DFT results

Task: estimate the HSE06 hybrid DFT result for the (010) surface of LaPdAuSn2 (P21/m) (6.9 Å film).
Answer: work function Φ 4.09 eV

Task: estimate the DFT-LDA result for Cd7BiSe8 (P-4m2) (far pair) (remark: doubtful: it includes the strain energy of another functional's geometry).
Answer: defect pairing energy (negative when pairing is favourable) 0.090 eV

Task: estimate the BEEF-vdW result for a neutral Pd vacancy (site 1 of 4) in TaPd9Zn2 (P4/mmm) (48-atom cell, from the pure elements) (remark: doubtful: it includes the strain energy of another functional's geometry).
Answer: energy of formation 1.49 eV

Task: estimate the r²SCAN+rVV10 result for lead substituting for chromium in chromium(III) nitride (I4/mmm) (1 out of 16).
Answer: density of states within about 0.4 eV of the Fermi energy 0.142 states/eV per atom, near-EF spin polarization -12.64 %, net spin magnetic moment per cell 2.778 μB and largest single-site spin moment (m_max) 2.514 μB

Task: estimate the r²SCAN+D3(BJ) result for a neutral Te-on-Zn antisite in Cd3ZnSe2Te2 (Amm2) (32-atom cell).
Answer: net spin magnetic moment per cell 2 μB and largest single-site spin moment (m_max) 0.666 μB

Task: estimate the r2SCAN meta-GGA result for YLi (Cmmm) (remark: doubtful: the cell and its end members may not have kept one structure).
Answer: enthalpy of mixing ΔH_mix with respect to pure P63/mmc lithium and P63/mmc yttrium 134.8 meV/atom

Task: estimate the r2SCAN meta-GGA result for Al3LaGe2 (P63/mmc).
Answer: density of states within about 0.4 eV of the Fermi energy 0.380 states/eV per atom

Q: What does r2SCAN meta-GGA give for magnesium substituting for zinc in ZnCo2ScGe2 (P-3m1) (1 out of 6)?
A: The substitution energy is -0.02 eV.

Q: What does r2SCAN meta-GGA give for the (100) surface of BaPdInSn2 (I4mm) (9.7 Å film)?
A: The surface energy per unit area is 0.67 J m⁻².

Task: estimate the vdW-DF3-opt2 result for the (1 0 0) face of Sc4GeO8 (C2/m) (15.1 Å slab) (remark: doubtful: it includes the strain energy of another functional's geometry).
Answer: surface energy per unit area 1.39 J m⁻²

Task: estimate the HSE06 hybrid DFT result for CoAsO4 (Imma).
Answer: theoretical largest eigenvalue gap in the neighborhood of the Fermi level 4.216 eV and theoretical E_LUMO − E_HOMO 4.216 eV

Q: What does r2SCAN meta-GGA give for a neutral zinc self-interstitial in Zn3Cd4S4Se3 (R3m) (supercell of 42 atoms)?
A: The theoretical largest eigenvalue gap in the neighborhood of the Fermi level is 0.544 eV and the theoretical E_LUMO − E_HOMO is 0.490 eV.